Calculated properties

According to HSEsol, a 2D sheet of InGaSe$_3$ [Cmc2$_1$, orthorhombic] (2 layers) has a conduction-band effective mass of 0.18 mₑ. According to vdW-DF-cx, a 2D sheet of CdCl$_2$ [R$\bar{3}$m, rhombohedral] (2 layers) has an ionization potential (IP) of 8.0 eV. At the PET-OMAD-S (machine-learned potential) level, BaPt$_2$AsSb [P2$_1$/m, monoclinic] (remark: without LO-TO splitting) shows a highest Γ-point phonon frequency of 193 cm-1. According to r2SCAN+D3(BJ), Hf2Mo3Ge4 [P21/c] has a volume of 16 Å3/atom. At the N12 level, the (100) surface of LaPd7As2 [I4/mmm] (8.3 Å film) shows an average DOS within approximately ±0.2 eV of the Fermi level of 0.444 states/eV per atom. At the HSE06 level, titanium substituting for tin in CaBi$_2$SnO$_6$ [R3, rhombohedral] (1 in 4) (remark: doubtful: it includes the strain energy of another functional's geometry) shows an energy of substitution of -4.7 eV. According to TM, indium substituting for tin in MgGa$_2$SnN$_4$ [I$\bar{4}$2m, tetragonal] (1 in 4) (remark: doubtful) has a calculated largest gap near E$_F$ of 1.112 eV. At the r2SCAN+rVV10 level, silicon substituting for gallium in Li$_2$InGaSe$_4$ [I$\bar{4}$, tetragonal] (1 in 5) shows an energy of substitution of 2.2 eV.